DFT results

Task: estimate the DFT-LDA result for BaGa2Se2Te2 in Cccm.
Answer: V/N 30 Å^3/atom

Task: estimate the TPSS result for fluorite-type PtGa2 in Fm-3m (+1% [001] uniaxial strain).
Answer: DOS within ~0.2 eV of EF 0.386 states/eV per atom, mean carrier speed at the Fermi energy 10.44 10⁵ m/s, energy relative to the unstrained structure 0.200 meV atom⁻¹ and tension-positive uniaxial stress 0.345 GPa

Q: What does HSE03 give for InCu in P63/mmc?
A: The DOS within ~0.2 eV of EF is 0.382 states/eV per atom and the mean carrier speed at the Fermi energy is 12.07 10⁵ m/s.

Q: What does DFT-LDA give for B1 ZnO (+0.75% [001] uniaxial strain)?
A: The calculated energy gap is 1.1 eV.
In experiments on unstrained ZnO (phase not stated), the band gap is 3.35 eV (bulk literature value).